According to LAK on r2SCAN geometries, an In atom (neighbours O at 2.05, 2.05, 2.09, 2.13 and 2.46 Å; nearest metal In at 3.28 Å; 4.41 Å from the defect) at interstitial H (charge 0; as H on metal; nearest metals Zn at 1.8 Å, In at 2.2 Å, In at 3.0 Å, Zn at 3.1 Å and Zn at 3.3 Å) in amorphous InGaZnO4 of low density (5.53 g/cm³) (remark: a learned potential made the glass; the structure isn't a minimum in HSE06; this form is never the stable one in HSE06) has a s-projected atomic spin population (PAW sphere) of -0.003 electrons, an on-site p spin magnetisation within the PAW radius of -0.002 electrons and a d contribution to the atomic spin moment inside the PAW sphere of 0.004 electrons.